Computed values

r2SCAN+rVV10 run on Sn₂SrSe₃ [Immm] finished: pressure derivative of the band gap = -59.4 meV/GPa, calculated dE_g/d ln V = 3.10 eV, calculated derivative of the smallest direct gap with respect to ln V = 2.78 eV, bulk modulus = 52.1 GPa
r2SCAN run on Pd₃Li₂Ge [P3̄m1] finished: mean net atomic charge of Li from Bader analysis = 0.85 e, mean net atomic charge of Pd from Bader analysis = -0.65 e, mean net atomic charge of Ge from Bader analysis = 0.25 e